Simulation summary

r2SCAN+rVV10 on rescaled rev-vdW-DF2 geometries predicts that O diffusion into the Co/Si-terminated CoSi2(110) surface (1.2 O atoms/nm², from the lowest-energy site within 2.15 Å below the surface to the lowest-energy site at a depth of 2.15–4.3 Å) (remark: not checked against measurements; not the effective barrier, as the route passes a lower minimum that would trap the atom) has an E_TS − E_IS without zero-point energy of 0.75 eV.
RPBE on rescaled rev-vdW-DF2 geometries gives O diffusion away from the bulk at the Si-terminated IrSi(011) surface (in the b < a < c setting, the most weakly bound of 4 O adatoms per cell (5.1 nm⁻²), from its most stable site up to 2.15 Å beneath the surface to its most stable site on the surface, the others remaining adsorbed) (remark: not checked against measurements; the layer reconstructs the surface, and other reconstructions may be lower; a whole plane shifted sideways, so it may depend on the slab's size; metastable, as a structure with another adatom moved lies lower; the saddle leads to a state with another adatom moved; not the effective barrier, as the route passes a lower minimum that would trap the atom) an E_TS − E_IS without zero-point energy of 0.15 eV.
BEEF-vdW on rescaled rev-vdW-DF2 geometries gives outward diffusion of P at the Al-terminated γ-TiAl(110) surface (indices of the four-atom cell, 1.5 P atoms/nm², from its most stable site up to 2.15 Å deep to that on the surface) (remark: not checked against measurements; the saddle leads to a state with a displaced host atom; not the effective barrier, as the route passes a lower minimum that would trap the atom) an E_TS − E_IS without zero-point energy of 0.33 eV.